Computed values

TM gives selenium substituting for nitrogen (Se_{N}) (site 2 of 2) in beta-tantalum heminitride (on 1 of 9 sublattice sites) (remark: doubtful: it includes the strain energy of another functional's geometry) an energy of substitution of 5.42 eV.
DFT-LDA predicts that BSeS (No. 2) has an atomic volume of 20.6 Å^3/atom.
GGA-PBEsol gives chromium substituting for vanadium (Cr_{V}) in Zr2TiVN4 (No. 160) (on 1 of 4 sublattice sites) (remark: doubtful: the cells may differ in a second way, such as a distortion that only some of them made, so their differences needn't come from the stated change) a density of electronic states g(E) within roughly 0.4 eV on either side of the Fermi level of 0.446 states/eV per atom.
MACE-MPA-0 (machine-learned potential) predicts that neutral antisite germanium on the tin sublattice (Ge_{Sn}) (site 1 of 4) in ordered Sn0.25Ge0.6875Si0.0625 (No. 156) (48-atom host supercell, chemical potentials taken from the elemental phases) has a defect formation enthalpy ΔH_f of -0.10 eV.
GGA-PBEsol gives CuCo2As2O8 (P-1) an atomic volume of 12.0 Å^3/atom.
PBEsol+DMFT predicts that a Ba2NbO4(0 0 1) slab (No. 139) (13.2 Å thick film) has a max. long-lived d moment (PM state) of 0.320 Bohr magnetons, a largest unscreened (instantaneous) d-shell local moment of 1.467 Bohr magnetons and a mass enhancement m*/m of 1.295.
HSE predicts that YNi2Zn3 (No. 191) has a density of electronic states g(E) within roughly 0.4 eV on either side of the Fermi level of 0.450 states/eV per atom.
r²SCAN predicts that neutral antisite yttrium on the palladium sublattice (Y_{Pd}) (site 2 of 5) in Y3VPd12 (No. 123) (32 atoms/cell) has a density of electronic states g(E) within roughly 0.4 eV on either side of the Fermi level of 0.417 states/eV per atom, a spin polarization P close to the Fermi level of 27.60 %, a net magnetic moment of the simulation cell (spin only) of 4.354 Bohr magnetons and a largest atomic spin magnetic moment of 2.167 Bohr magnetons.
PBEsol+DMFT gives CsCl-type cobalt monosilicide (No. 221) a max. long-lived d moment (PM state) of 0.267 Bohr magnetons and a largest unscreened (instantaneous) d-shell local moment of 1.315 Bohr magnetons.
GGA-PBEsol gives a neutral As vacancy (site 4 of 5) in Ga3Al3NAs5 (Pm) (24-atom cell) a density of electronic states g(E) within roughly 0.4 eV on either side of the Fermi level of 0.126 states/eV per atom.
HISS gives barium acetylide (No. 15) a computed largest energy gap near the Fermi level of 3.754 eV and a computed gap between the highest occupied and lowest unoccupied levels of 3.754 eV.
GGA-PBEsol predicts that Li2ReBr6 (P-31m) (remark: not the ground state; doubtful) has a m_h* (harmonic average over directions) of 1.446 m_0.